Computed values

Compound & Symmetry & System & Theory & Remark & Result \\
\hline
intermetallic Ta$_7$Ni & Im$\bar{3}$m, No. 229 & biaxial ε$_∥$ = +1.5%, (110) plane & r2SCAN meta-GGA & - & DOS near E$_F$ (about ±0.2 eV) 1.001 states/eV per atom; total energy per atom referenced to zero strain 5.048 meV/atom; average in-plane stress (σ$_{xx}$ + σ$_{yy}$)/2 (tensile > 0) 3.173 GPa \\
intermetallic VRe & Imma, No. 74 & - & BLYP & - & DOS near E$_F$ (about ±0.2 eV) 0.573 states/eV per atom; average Fermi velocity 5.748 10⁵ m/s \\
intermetallic Nb$_6$MoPd & I4/mmm, No. 139 & biaxial ε$_∥$ = -1.5%, (110) plane & DFT (PBEsol) & - & DOS near E$_F$ (about ±0.2 eV) 0.772 states/eV per atom; total energy per atom referenced to zero strain 6.930 meV/atom; average in-plane stress (σ$_{xx}$ + σ$_{yy}$)/2 (tensile > 0) -4.129 GPa \\
Sb2Ga2Se3Te3 & P2/m & +3.6% shear strain between [010] and [100] & rev-vdW-DF2 & - & DOS near E$_F$ (about ±0.2 eV) 0.358 states/eV per atom; total energy per atom referenced to zero strain 2.774 meV/atom; shear stress σ$_s$ 0.883 GPa \\
intermetallic Sc$_4$PtAg$_2$Ga & R$\bar{3}$m, No. 166 & - & HSE06 hybrid DFT & - & DOS near E$_F$ (about ±0.2 eV) 0.522 states/eV per atom \\
cerium cobalt antimonide (CeCoSb$_2$) & P4/nmm, No. 129 & biaxial ε$_∥$ = -1.6%, (110) plane & DFT (PBEsol) & - & DOS near E$_F$ (about ±0.2 eV) 0.926 states/eV per atom; spin polarization P close to the Fermi level -3.10 %; highest spin magnetic moment among all atomic sites 0.978 Bohr magnetons; total energy per atom referenced to zero strain 6.682 meV/atom; average in-plane stress (σ$_{xx}$ + σ$_{yy}$)/2 (tensile > 0) -3.098 GPa \\
BaLuMn2O6 & P4/mmm & - & r2SCAN meta-GGA & - & DOS near E$_F$ (about ±0.2 eV) 0.105 states/eV per atom; spin polarization P close to the Fermi level 100 %; highest spin magnetic moment among all atomic sites 3.296 Bohr magnetons \\
Ag$_2$CoSiTe$_4$ & I$\bar{4}$2m, No. 121 & biaxial ε$_∥$ = +1.6%, (001) plane & vdW-DF-cx & - & DOS near E$_F$ (about ±0.2 eV) 0.555 states/eV per atom; spin polarization P close to the Fermi level -62.37 %; highest spin magnetic moment among all atomic sites 2.172 Bohr magnetons \\
body-centered cubic strontium & - & +1.5% biaxial strain parallel to (111), zero out-of-plane strain & WC & - & DOS near E$_F$ (about ±0.2 eV) 1.521 states/eV per atom; average Fermi velocity 2.556 10⁵ m/s \\
barium platinum silicide (BaPtSi$_3$) & I4mm, No. 107 & biaxial ε$_∥$ = -4.5%, (001) plane & revTPSS & - & DOS near E$_F$ (about ±0.2 eV) 0.273 states/eV per atom; total energy per atom referenced to zero strain 50.83 meV/atom; average in-plane stress (σ$_{xx}$ + σ$_{yy}$)/2 (tensile > 0) -9.772 GPa \\
intermetallic MgAl$_2$Ga & I$\bar{4}$m2, No. 119 & at the lattice parameters of MgIn$_2$Ga & SCAN & - & DOS near E$_F$ (about ±0.2 eV) 0.416 states/eV per atom; average Fermi velocity 12.10 10⁵ m/s \\
calcium gold antimonide (CaAuSb) & P6$_3$mc, No. 186 & biaxial ε$_∥$ = +1.6%, (10$\bar{1}$0) plane & LAK & - & DOS near E$_F$ (about ±0.2 eV) 0.048 states/eV per atom \\
MoCoSi & F-43m & - & r2SCAN meta-GGA & - & DOS near E$_F$ (about ±0.2 eV) 1.024 states/eV per atom; average Fermi velocity 1.957 10⁵ m/s; spin polarization P close to the Fermi level 85.40 %; highest spin magnetic moment among all atomic sites 0.494 Bohr magnetons \\
Na2AlF6 & P-3m1 & at 15 GPa & DFT (PBEsol) & - & DOS near E$_F$ (about ±0.2 eV) 0.914 states/eV per atom; isotropic shear modulus μ (Hill approximation) 35.14 GPa; Young's modulus E in the Hill approximation 95.98 GPa; single-crystal elastic constant C11 179.9 GPa; single-crystal elastic constant C12 95.95 GPa; single-crystal elastic constant C13 92.85 GPa \\
intermetallic TaNbIr$_6$ & P$\bar{6}$m2, No. 187 & - & vdW-DF-C09 & - & DOS near E$_F$ (about ±0.2 eV) 0.357 states/eV per atom \\
TiMoGe$_2$Si$_2$ & F222, No. 22 & - & vdW-DF3-opt2 & - & DOS near E$_F$ (about ±0.2 eV) 0.417 states/eV per atom \\
CsCl-type CoSi & Pm-3m & +1.6% uniaxial strain along [001] & rSCAN & doubtful: the average over energy may be far from the value at the Fermi level itself, and can even change the other way & DOS near E$_F$ (about ±0.2 eV) 0.499 states/eV per atom \\
WGeO$_4$ & P4/mmm, No. 123 & at a pressure of 3 GPa & LAK & - & DOS near E$_F$ (about ±0.2 eV) 0.570 states/eV per atom \\
HfSnSe$_2$Te$_2$ & P3m1, No. 156 & at a pressure of 1.5 GPa & rev-vdW-DF2 & - & DOS near E$_F$ (about ±0.2 eV) 0.287 states/eV per atom \\
Zr2MoGe2 & P4/mbm & on the lattice of Ti2MoGe2 & r2SCAN+D3(BJ)-ATM & - & DOS near E$_F$ (about ±0.2 eV) 0.254 states/eV per atom \\
MnNi5 & P-62m & -2.25% biaxial strain in the (0001) plane & HSE12s & - & DOS near E$_F$ (about ±0.2 eV) 0.324 states/eV per atom; spin polarization P close to the Fermi level -36.31 %; highest spin magnetic moment among all atomic sites 4.302 Bohr magnetons \\
intermetallic Y$_2$Pb & P4/nmm, No. 129 & - & SCAN & - & DOS near E$_F$ (about ±0.2 eV) 0.574 states/eV per atom \\
intermetallic Sc$_4$AgNi$_2$Cd & R$\bar{3}$m, No. 166 & at the lattice parameters of Sc$_4$AgNi$_2$Zn & BLYP & - & DOS near E$_F$ (about ±0.2 eV) 0.759 states/eV per atom \\
TbMnSb2 & P4/nmm & - & DFT (PBEsol) & - & DOS near E$_F$ (about ±0.2 eV) 2.290 states/eV per atom; spin polarization P close to the Fermi level -62.87 %; highest spin magnetic moment among all atomic sites 5.805 Bohr magnetons \\